Computed values

1. 3-atom W cluster on TiN(111) capped by 1 ML NH occupying the N sites of the following layer: r²SCAN+rVV10 (remark: an idealized termination; this method missed its lab check; reactions weren't searched for, so a lower one may exist) energy difference E(surface bonds broken) − E(lowest intact form) -4.00 eV